DFT-LDA predicts that CaLaGa4 (space group F-43m) (on the lattice of CaLaAl4) has a N(E) within ~0.2 eV of E$_{F}$ of 0.588 states/eV per atom.
rev-vdW-DF2 predicts that ZnSnSSe (space group P63mc) has a median ħω of optical transitions of 3.913 eV.
DFT (r2SCAN) predicts that trigonal CoGe$_{4}$ (space group P3$_{1}$21) has a B$_{0}$ of 102 GPa.
DFT (r2SCAN) gives cubic V$_{6}$CrGe (space group Pm$\bar{3}$) (+2.4% uniaxial strain parallel to [001]) a N(E) within ~0.2 eV of E$_{F}$ of 0.817 states/eV per atom, a strain energy per atom of 6.191 meV/atom and a stress along the uniaxial loading direction (positive for tension) of 6.302 GPa.